{"formula": "zinc-blende GaAs", "sg": "F-43m", "case": "Ti on Ga's site, neutral, 1 unpaired electron, 1e20 defects/cm³", "xc": "r²SCAN + T-matrix and Boltzmann transport", "remark": "this method missed its lab check; leaves out scattering by the defect's spin or reorientation", "average inverse relaxation time for phonon-defect scattering at 0.5 THz [ns⁻¹]": 0.069, "average inverse relaxation time for phonon-defect scattering at 1 THz [ns⁻¹]": 1.4, "average inverse relaxation time for phonon-defect scattering at 1.5 THz [ns⁻¹]": 12, "average inverse relaxation time for phonon-defect scattering at 2 THz [ns⁻¹]": 59, "average inverse relaxation time for phonon-defect scattering at 3 THz [ns⁻¹]": 33, "average inverse relaxation time for phonon-defect scattering at 4 THz [ns⁻¹]": 3.0}
{"formula": "wurtzite ZnO", "sg": "P63mc", "case": "Sr on Zn's site, neutral, 1e20 defects/cm³", "xc": "PBEsol (partly with r²SCAN force constants) + T-matrix and Boltzmann transport", "remark": "the same calculation in r2SCAN missed its lab check; the longest shear waves are probably too slow", "average inverse relaxation time for phonon-defect scattering at 0.5 THz [ns⁻¹]": 0.11, "average inverse relaxation time for phonon-defect scattering at 1 THz [ns⁻¹]": 2.2}
{"formula": "monoclinic Ga2O3", "case": "niobium at the gallium position, Ga(oct) site, q = +1, 1 unpaired electron, phonon scattering by free carriers omitted, 1×10^20 cm^-3 defects", "xc": "HSE06 (partly with r²SCAN force constants) + T-matrix and Boltzmann transport", "remark": "the same calculation in r2SCAN missed its lab check on dopants that give free carriers; the defect's scattering is probably a little low; leaves out scattering by the defect's spin or reorientation; the longest shear waves are probably too slow", "average inverse relaxation time for phonon-defect scattering at 1 THz [ns⁻¹]": 0.089}
{"formula": "rhombohedral ZnInGaO4", "sg": "R3m", "case": "magnesium interstitial, ordered host, 1×10²⁰ defects per cm³ in charge state +2, excluding free-carrier scattering", "xc": "r²SCAN + T-matrix and Boltzmann transport", "remark": "this method missed its lab check on dopants that give free carriers; the defect's scattering is probably a little low; the real, disordered material conducts heat much less well", "average inverse relaxation time for phonon-defect scattering at 0.5 THz [ns⁻¹]": 0.035, "average inverse relaxation time for phonon-defect scattering at 1 THz [ns⁻¹]": 0.53, "average inverse relaxation time for phonon-defect scattering at 1.5 THz [ns⁻¹]": 3.6, "average inverse relaxation time for phonon-defect scattering at 2 THz [ns⁻¹]": 11}